Simulation summary

Within LAK, PbAl2ZrO6 (R32) is found to have an electron band mass of 1.38 mₑ.
Within r2SCAN+rVV10, SnS (P21/m) (+2% biaxial strain in the (001) plane) (remark: doubtful) is found to have an electron band mass of 0.19 mₑ. In the lab, unstrained SnS (orthorhombic, Pnma) shows an electron mass of 0.45 m_e (density-of-states).
Within r2SCAN meta-GGA, CdSe (R3m) is found to have an electron band mass of 0.09 mₑ. As measured, CdSe (phase not stated) has an electron mass of 0.13 m_e (300 K, zincblende and wurtzite not distinguished).
Within DFT-LDA, rhodochrosite (MnCO3) (R-3c) (+2% uniaxial strain along [0001]) (remark: doubtful) is found to have an electron band mass of 1.68 mₑ.